Within PBE+D3(BJ), tetragonal MgSn3O4 (magnesium tin oxide) in P4mm (under 4 GPa) is found to have an a-axis lattice constant of 3.839 Å, a unit-cell parameter c of 8.426 Å, a ρ_calc of 5.944 g/cc, an average nearest-neighbor distance ⟨dNN⟩ of 2.130 Å, a shortest bond length from Mg to its first coordination sphere of 1.968 Å and a distance from magnesium to the furthest atom in its first coordination sphere of 1.968 Å. Within PBE, tetragonal ordered Sn0.5Ge0.5N in I-42d (under 3 GPa) is found to have an a-axis lattice constant of 5.583 Å, a unit-cell parameter c of 7.381 Å, a ρ_calc of 6.333 g/cc, an average nearest-neighbor distance ⟨dNN⟩ of 2.052 Å, a shortest bond length from Ge to its first coordination sphere of 1.888 Å and a distance from germanium to the furthest atom in its first coordination sphere of 1.888 Å. orthorhombic ReMoSe4 (rhenium molybdenum selenide) in Pmma (under 2 GPa) was studied in rVV10, where its a-axis lattice constant equals 12.89 Å, its b lattice parameter equals 3.272 Å, its unit-cell parameter c equals 5.782 Å, its ρ_calc equals 8.143 g/cc, its average nearest-neighbor distance ⟨dNN⟩ equals 2.545 Å and its average distance from the Re site to its 6 nearest neighbors equals 2.552 Å. SnGeSe4 in P-3m1 was studied in PBE+D3(BJ), where its a-axis lattice constant equals 3.766 Å, its unit-cell parameter c equals 22.87 Å, its ρ_calc equals 5.996 g/cc, its average nearest-neighbor distance ⟨dNN⟩ equals 2.665 Å, its shortest bond length from Se to its first coordination sphere equals 2.612 Å and its distance from selenium to the furthest atom in its first coordination sphere equals 2.713 Å. trigonal AgB2LiSi2 in P-3m1 (under 3 GPa) was studied in PBE, where its a-axis lattice constant equals 3.409 Å, its unit-cell parameter c equals 7.792 Å, its ρ_calc equals 4.078 g/cc, its average nearest-neighbor distance ⟨dNN⟩ equals 2.226 Å, its shortest bond length from Ag to its first coordination sphere equals 2.841 Å and its distance from silver to the furthest atom in its first coordination sphere equals 2.916 Å. Within PBEsol, KBiHf2O6 in Pmm2 is found to have an a-axis lattice constant of 4.068 Å, a b lattice parameter of 8.251 Å, a unit-cell parameter c of 4.138 Å, a ρ_calc of 8.382 g/cc, an average nearest-neighbor distance ⟨dNN⟩ of 2.136 Å and a shortest bond length from O to its first coordination sphere of 1.988 Å. MgZnO2 in Cm (-2% uniaxial strain along [100]) was studied in PBEsol, where its a-axis lattice constant equals 11.48 Å, its b lattice parameter equals 3.294 Å, its unit-cell parameter c equals 5.618 Å, its ρ_calc equals 4.293 g/cc, its average nearest-neighbor distance ⟨dNN⟩ equals 1.965 Å and its shortest bond length from O to its first coordination sphere equals 1.959 Å. WMo2GeSi5 in Cm was studied in r²SCAN, where its a-axis lattice constant equals 12.06 Å, its b lattice parameter equals 4.565 Å, its unit-cell parameter c equals 4.550 Å, its ρ_calc equals 7.946 g/cc, its average nearest-neighbor distance ⟨dNN⟩ equals 2.588 Å and its lattice parameter β (conventional cell) equals 100.7 deg. Within PBE+D3(BJ), orthorhombic copper dioxide in Cmcm is found to have an a-axis lattice constant of 2.824 Å, a b lattice parameter of 9.769 Å, a unit-cell parameter c of 4.204 Å, a ρ_calc of 5.472 g/cc and an average nearest-neighbor distance ⟨dNN⟩ of 1.881 Å. monoclinic Br3Cl3Cs2PbSn in Pm (under 3 GPa) was studied in PBE, where its a-axis lattice constant equals 7.612 Å, its b lattice parameter equals 5.881 Å, its unit-cell parameter c equals 7.602 Å, its ρ_calc equals 4.578 g/cc, its average nearest-neighbor distance ⟨dNN⟩ equals 2.944 Å and its ΔV/V equals -11.63 %. CdMn3Ru4O12 in Im-3 was studied in PBE+U, where its a-axis lattice constant equals 7.593 Å. ZnMn2Te4 in Fd-3m (+1.5% biaxial strain in the (111) plane) was studied in PBE, where its a-axis lattice constant equals 11.56 Å, its ρ_calc equals 5.898 g/cc, its average nearest-neighbor distance ⟨dNN⟩ equals 2.713 Å, its shortest bond length from Zn to its first coordination sphere equals 2.674 Å, its distance from zinc to the furthest atom in its first coordination sphere equals 2.690 Å and its strain perpendicular to the (111) plane equals -1.223 %. Experiment gives unstrained ZnMn2Te4 (spinel, Fd-3m) a = 11 Å (sample contains ZnTe and unknown impurity, X-ray diffraction). Within r²SCAN, a 2D sheet of Mo3Se5Te is found to have an a-axis lattice constant of 3.359 Å, a b lattice parameter of 17.42 Å, an average nearest-neighbor distance ⟨dNN⟩ of 2.551 Å and a thickness between the outermost atoms of 3.558 Å. Within PBE, orthorhombic ordered Hf0.5Ti0.5O2 in Pmn2_1 is found to have an a-axis lattice constant of 3.919 Å, a b lattice parameter of 6.249 Å, a unit-cell parameter c of 9.308 Å, a ρ_calc of 4.230 g/cc, an average nearest-neighbor distance ⟨dNN⟩ of 1.898 Å and a shortest bond length from O to its first coordination sphere of 1.801 Å. In experiments on Hf0.5Ti0.5O2 (Pbcn), the density is 7.21 g/cm³. trigonal Bi4GeTe7 in P-3m1 (under 1 GPa) was studied in rev-vdW-DF2, where its a-axis lattice constant equals 4.359 Å, its unit-cell parameter c equals 23.69 Å, its ρ_calc equals 7.675 g/cc, its average nearest-neighbor distance ⟨dNN⟩ equals 3.068 Å, its shortest bond length from Ge to its first coordination sphere equals 3.002 Å and its distance from germanium to the furthest atom in its first coordination sphere equals 3.002 Å. Experiment gives Bi4GeTe7 (GeSb4Te7 type, trigonal, P-3m1) at ambient pressure a = 4.36 Å. Experiment gives Bi4GeTe7 (trigonal, P-3m1) at ambient pressure a density of 7.638 g/cm³ (calculated from lattice parameters). monoclinic BaYNiF7 (barium yttrium nickel fluoride) in C2/c was studied in PBE+U, where its a-axis lattice constant equals 10.02 Å, its b lattice parameter equals 9.856 Å, its unit-cell parameter c equals 7.564 Å and its lattice parameter β (conventional cell) equals 128.6 deg. MgHg3Zn4S8 in Pm (+2.25% uniaxial strain along [100]) was studied in PBEsol, where its a-axis lattice constant equals 6.994 Å, its b lattice parameter equals 3.895 Å, its unit-cell parameter c equals 12.93 Å, its ρ_calc equals 5.394 g/cc, its average nearest-neighbor distance ⟨dNN⟩ equals 2.382 Å and its shortest bond length from Zn to its first coordination sphere equals 2.309 Å. Within PBEsol, Zn2SSe in P3m1 (+0.5% uniaxial strain along [0001]) is found to have an a-axis lattice constant of 3.881 Å, a unit-cell parameter c of 19.19 Å, a ρ_calc of 4.814 g/cc, an average nearest-neighbor distance ⟨dNN⟩ of 2.366 Å, a shortest bond length from S to its first coordination sphere of 2.321 Å and a distance from sulfur to the furthest atom in its first coordination sphere of 2.359 Å. Within PBE, cubic Lu-Au-Sn compound LuAuSn in F-43m (under 1 GPa) is found to have an a-axis lattice constant of 6.632 Å, a ρ_calc of 11.17 g/cc, an average nearest-neighbor distance ⟨dNN⟩ of 2.872 Å, a shortest bond length from Au to its first coordination sphere of 2.872 Å, a distance from gold to the furthest atom in its first coordination sphere of 2.872 Å and a ΔV/V of -1.139 %. Measurements on LuAuSn (MgAgAs type, F-43m) at ambient pressure find a = 6.565 Å. Within PBE, a 2D sheet of MoS2Se2W (uniaxial strain of +0.8% parallel to the shortest primitive vector) is found to have an a-axis lattice constant of 3.275 Å, a b lattice parameter of 5.617 Å, an average nearest-neighbor distance ⟨dNN⟩ of 2.459 Å, a thickness between the outermost atoms of 3.376 Å, a shortest bond length from S to its first coordination sphere of 2.415 Å and a distance from sulfur to the furthest atom in its first coordination sphere of 2.427 Å. orthorhombic In2AlN3 (indium aluminum nitride) in Cmc2_1 was studied in PBE, where its a-axis lattice constant equals 10.29 Å, its b lattice parameter equals 5.924 Å, its unit-cell parameter c equals 5.500 Å, its ρ_calc equals 5.914 g/cc and its average nearest-neighbor distance ⟨dNN⟩ equals 1.998 Å. trigonal lutetium(III) fluoride in P-3m1 (+1.2% equibiaxial strain in (0001)) was studied in PBE, where its a-axis lattice constant equals 3.919 Å, its unit-cell parameter c equals 4.245 Å, its ρ_calc equals 6.822 g/cc, its average nearest-neighbor distance ⟨dNN⟩ equals 2.212 Å, its shortest bond length from F to its first coordination sphere equals 2.122 Å and its distance from fluorine to the furthest atom in its first coordination sphere equals 2.414 Å. Experimentally, unstrained LuF3 (Pnma) has a density of 8.3 g/cm³. Within LDA, orthorhombic hafnium germanate in Cmmm (-3% equibiaxial strain in (001)) is found to have an a-axis lattice constant of 6.261 Å, a b lattice parameter of 6.379 Å, a unit-cell parameter c of 3.090 Å, a ρ_calc of 8.480 g/cc, an average nearest-neighbor distance ⟨dNN⟩ of 1.894 Å and a shortest bond length from O to its first coordination sphere of 1.821 Å. Ba3ZrHf2O9 in P4/mmm was studied in PBEsol, where its a-axis lattice constant equals 4.158 Å, its unit-cell parameter c equals 12.48 Å, its ρ_calc equals 7.731 g/cc, its average nearest-neighbor distance ⟨dNN⟩ equals 2.247 Å, its shortest bond length from O to its first coordination sphere equals 2.068 Å and its distance from oxygen to the furthest atom in its first coordination sphere equals 2.099 Å.